Formula & Space group & System & Method & Calculated band gap [eV] \\
\hline
NaGaAs & C2/m & -2% biaxial strain in the (001) plane & HSE06 & 0.88 \\